DFT results

| compound | space group | system | functional | remark | result |
|---|---|---|---|---|---|
| single gas-phase pair of neutral Ne and Ca atoms | - | lowest state found, referenced to the free atoms | scalar-relativistic MP2 | not checked against measurements | interaction energy at a separation of 0.9 Å 71.86 eV; interaction energy at a separation of 1 Å 49.92 eV; interaction energy at a separation of 1.1 Å 34.87 eV; interaction energy at a separation of 1.2 Å 23.94 eV; interaction energy at a separation of 1.3 Å 16.13 eV; interaction energy at a separation of 1.4 Å 10.72 eV |
| Ge | - | substitutional Ir, spin magnetic moments of 0 and 1 μB in charge states +1 and 0, respectively | DFT-r2SCAN | this method missed its lab check | donor level (+1/0) above E$_v$ 0.14 eV; donor level (+1/0) below E$_c$ 0.31 eV |
| AlN | P6$_3$mc | ordered B-for-Al substitution (1 per 8 Al sites), hexagonal wurtzite, P3m1-symmetric Al$_7$BN$_8$ cell with no net charge, shear deformation in the (10-10)[-12-10] system, otherwise stress-free | DFT-r2SCAN | past the peak, where the crystal may have given way | deformation energy (13% strain in shear) 61.5 meV atom⁻¹ |
| the reaction AlI* → Al* + I* on Al/Co-terminated CoAl(110) | - | - | rev-vdW-DF2 | this method puts whole depositions too far uphill | ΔE$_{rxn}$ (species adsorbed separately) -0.15 eV |
| free-standing (112) slab of tetragonal (P42/nmc) Hf$_{0.5}$Zr$_{0.5}$O$_2$ with 8 cation layers | - | Miller indices referred to a 3.6 × 3.6 × 5.2 Å cell, alternating Hf and Zr planes, 1 O adsorbed as peroxide per 37 Å² cell on each surface | r2SCAN+rVV10 | not checked against measurements; the k-mesh can miss a band edge | mean electron affinity χ of the two faces, referenced to the bulk conduction band minimum 2.78 eV |
| 4H-SiC | - | S substituting for Si, k-type Si site, M = 0 μB (q = 0), M = 1 μB (q = -1), metastable structure at q = 0 | DFT-r2SCAN | such energies were too low in their lab check | vertical optical transition energy for electron ionization at q = -1 0.72 eV; E$_{em}$^vert (h⁺ capture, initial q = -1) 1.89 eV |
| the gas-phase reaction Cu(nacnac)(C2Me2) → Cu(nacnac) + butyne | - | C2Me2: 2-butyne, butyne: 2-butyne, nacnac: N,N'-dimethyl-2,4-pentanediiminato | ωB97M(2)//PBE0-D3(BJ) | this method missed its lab check | BDE at 298 K 130.3 kJ mol⁻¹ |
| antipolar orthorhombic (Pbca) Hf$_{0.5}$Zr$_{0.5}$O$_2$ doped with 37.5 cat.% Sn | - | zero pressure, one Sn$_{12}$Hf$_{10}$Zr$_{10}$O$_{64}$ SQS | r2SCAN+rVV10 | not checked against measurements; the monoclinic phase is strongly distorted | energy relative to the monoclinic phase 46.8 meV per formula unit |
| the reaction Al(N(CH3)3)* → Al* + N(CH3)3* on Al/Rh-terminated RhAl(110) | - | - | harmonic transition-state theory on optB88-vdW//rev-vdW-DF2 | the same calculation in rev-vdW-DF2 missed its lab check on barriers | log10(k$_1$/s⁻¹), forward step, T = 200 °C 3.3; log10(k$_1$/s⁻¹), forward step, T = 300 °C 5.1; log10(k$_1$/s⁻¹), forward step, T = 400 °C 6.3; log10 k$_b$ (s⁻¹ per site, unit coverages) at 300 °C 8.6 |
| amorphous In-Ga-Zn oxide (In:Ga:Zn = 1:2:1) | - | O atom (bonded to 1 In, 1 Ga and 2 Zn at 1.82 to 2.37 Å), defect-free, quenched sample 3 | DFT-r2SCAN | such values missed their lab check; a learned potential made the glass | oxygen-17 quadrupolar coupling C_Q 3.61 MHz; η (EFG) 0.53 |
| Si(110) surface with H termination | - | reaction SiH3(g) + H* → SiH4(g) (abstraction by a radical) at a surface Si atom, periodic surface cell, 1.25 nm² | HSE06-D3(BJ)//r2SCAN+rVV10 | not checked against measurements; the surface has already gained unpaired spins | reactant adsorption energy (negative if bound) -0.34 eV |
| clean (110) surface of tungsten | - | MoOCl4 adsorbed on a full inhibitor layer of bis(dimethylamino)dimethylsilane (bound by SiMe2(NMe2)2 → SiC4H12N* + C2H6N*; 1.3 per nm²), less one molecule per cell,, 1.48 nm² periodic slab, gas held at 10 Pa | transition-state theory on optB88-vdW//r2SCAN+rVV10 | not checked against measurements; its electronic state is in doubt; with estimated vibrations | log10 θ$_{mol}$,eq (fractional, non-reactive) at 400 °C 0.0 |
| Σ33 (554)/[1-10] symmetric tilt boundary of bcc-Mo | - | - | DFT-PBEsol | the same calculation in r2SCAN missed its lab check | σ$_{GB}$ (grain boundary energy) 2.076 J m-2 |
| gaseous Mo(EtCp)(NO) | - | name: (ethylcyclopentadienyl)(nitrosyl)molybdenum | ωB97M-V//ωB97X-D3(BJ) | a ground state's spin is unsure; spin-contaminated | Mo 4d component of the MO emptied upon vertical ionization 41 %; C 2p component of the MO emptied upon vertical ionization 24 %; O 2p component of the MO emptied upon vertical ionization 17 %; N 2p component of the MO emptied upon vertical ionization 13 %; portion of the vertically ionised orbital falling outside the shells occupied in the free atoms 5 %; RMS radius of the orbital vacated by vertical ionization 2.0 Å |
| polar orthorhombic (Pca21) HfO2 with Ca on 6.25% of the cation sites and compensating vacancies on 3.12% of the O sites | - | (111) film at 0% biaxial strain, one quasi-random Hf30Ca2O62 cell | r2SCAN+rVV10 | - | density ρ 9.963 g/cc; effective polar phonon frequency 304 cm^-1 |
| 2H-WSe2 | P63/mmc | Re on W's site | G0W0 from r2SCAN + r2SCAN+rVV10 relaxation energies | spin-orbit coupling matters here, and is left out; less sure for a partly filled d or f shell; a charge may not be stable; not converged with the cell's size; not checked against measurements | acceptor level (0/-1) above E$_v$ 1.49 eV |